First-principles data

Task: estimate the r2SCAN+rVV10 result for the hexagonal GaAlGeSiAs2(20-21) surface (space group P6_3mc) (remark: may be polar).
Answer: E_surf 1.2 J/m^2

Q: What does r2SCAN, Reuss's bound at 300 K give for tetragonal MnNiAl2 (space group P4/mmm)?
A: The bulk modulus in the Reuss approximation at room temperature from the r2SCAN meta-GGA is 108.2 GPa.

Task: estimate the r2SCAN result for tetragonal Ti5SiSb2 (space group I4/mcm).
Answer: E_form -0.7 eV per atom

Task: estimate the r2SCAN+rVV10 result for Tl2Zn3S4 (space group Ibam).
Answer: compression modulus 41 GPa

Task: estimate the derived from AMSET without the carriers' screening of phonons (r2SCAN's bands fitted to HSE06's, with spin-orbit coupling), and from the phonons' Boltzmann equation (r2SCAN+rVV10) result for tetragonal CuCdAuSiTe4 (space group I-4) (temperature: 300).
Answer: peak dimensionless figure of merit for electron carriers at room temperature with the calculated phonon thermal conductivity κ_ph 0.33

Q: What does r2SCAN give for pyrochlore La2Hf2O7 (space group Fd-3m)?
A: The r2SCAN phonon thermal conductivity in the a direction at room temperature from Boltzmann transport theory is 2.92 W/m·K, the κ_L along b at room temperature (r2SCAN, phonon BTE) is 2.92 W/m·K, the lattice thermal conductivity κ_L in the c direction at room temperature from the phonon BTE with the r2SCAN functional is 2.92 W/m·K, the r2SCAN BTE mean free path Λ_50 at 50% thermal conductivity accumulation at room temperature is 26.0 nm, the isotopically pure average lattice thermal conductivity at room temperature (r2SCAN, BTE) is 2.92 W/m·K and the four-phonon contribution to the total scattering rate of heat-carrying phonons at room temperature (BTE, r2SCAN) is 14.9 %.

Task: estimate the r2SCAN+rVV10 result for Rb2Mg3Te4 (space group Pm).
Answer: average volume per atom 36 Å³ per atom

Task: estimate the r2SCAN result for orthorhombic CaTa2O4 (space group Cmm2) (temperature: 300).
Answer: lattice thermal conductivity κ_L in the c direction at room temperature from the phonon BTE with the r2SCAN functional 45.54 W/m·K